Simulation summary

Task: estimate the DFT (r2SCAN) result for AgGaSi3H2Cl3 (C2/m).
Answer: volume per atom 20.5 Å³/atom

Task: estimate the DFT (r2SCAN) result for OsSeS (P213).
Answer: density ρ 10.21 g cm⁻³, energy above the convex hull of competing phases 20 meV per atom and atomisation energy per atom 4.87 eV atom⁻¹

Q: What does DFT (PBEsol) give for Ti5TaAlSnO (Pmn21)?
A: The enthalpy of formation is -0.84 eV atom⁻¹.

Q: What does DFT (r2SCAN) give for V_{In}^0 in LaPtIn (P-62m) (at the In-rich extreme)?
A: The formation energy E_f is 1.80 eV.

Task: estimate the r2SCAN+rVV10 result for Be2TeSe (I-42d).
Answer: shear modulus G 49 GPa and Young's modulus E 120 GPa

Q: What does DFT (r2SCAN) give for MgHf3N4 (P63/mmc)?
A: The elongation of the equilibrium morphology is 1.11, the degree of flatness of the equilibrium particle shape is 1, the area fraction of the dominant facet family in the Wulff shape is 39 %, the area-weighted mean surface energy from the Wulff construction is 2.06 J/m^2, the E_f of a 5 nm nanoparticle is -1.621 eV atom⁻¹ and the sphericity Ψ of the equilibrium particle shape is 0.95.

Task: estimate the DFT (r2SCAN) result for CrB-type ThCo.
Answer: shear modulus G 23 GPa and Young's modulus E 63 GPa

Q: What does DFT (r2SCAN) give for InAl3P4 (Pmn21)?
A: The enthalpy of formation is -0.65 eV atom⁻¹.

When Na2Nb4O11 (C2/c) is measured, the density is 4.82 g/cm³ (X-ray density).
Task: estimate the DFT (r2SCAN) result for Na2Nb4O11 (R-3c).
Answer: density ρ 4.81 g cm⁻³, energy above the convex hull of competing phases 8 meV per atom and atomisation energy per atom 6.29 eV atom⁻¹

Task: estimate the r2SCAN+rVV10 result for the (001) surface of Cs2Li5SbTe2 (I4/mmm).
Answer: IE (semilocal DFT) 1.35 eV and EA (semi-local DFT) -0.15 eV

Q: What does B3LYP give for NiCd7Si8As12P4 (P1)?
A: The net magnetic moment μ is 0.00 μ_B/atom.

Q: What does hybrid DFT (HSE06) give for Na2Ca(O2)2 (I-42d)?
A: The net magnetic moment μ is 0.00 μ_B/atom.

Task: estimate the r2SCAN+rVV10 result for Rb2Sr3Si4Te4O24 (R-3).
Answer: volume per atom 13.2 Å³/atom

Q: What does DFT (r2SCAN) give for BaCaZn2Ga2O7 (Pna21)?
A: The volume per atom is 13.7 Å³/atom.

Task: estimate the DFT (r2SCAN) result for the (001) surface of CsLaTe4 (P4/nbm) (remark: may be polar).
Answer: surface formation energy 0.55 J/m^2

Task: estimate the DFT (r2SCAN) result for the (001) surface of PbLa3Sb4Se4S8 (Pm) (remark: on the Pb side of (001), O next to La and Pb, H to S).
Answer: energy barrier for H2O dissociation from the molecularly adsorbed state (r²SCAN) 1.10 eV, r²SCAN barrier height Eb for dissociative chemisorption of gaseous H2O 0.49 eV, r2SCAN dissociative adsorption energy of H2O (adjacent fragments) 0.10 eV and r2SCAN TS energy for H2O dissociation relative to the gas-phase molecule and clean surface 0.49 eV